Calculated properties

compound	space group	method	average distance from Te to its 2 nearest neighbors [angstrom]
Hf2Zr2S4TeSe3	P1, triclinic	PBEsol	2.732
gallium telluride Ga2Te3	Cc, monoclinic	PBE	2.665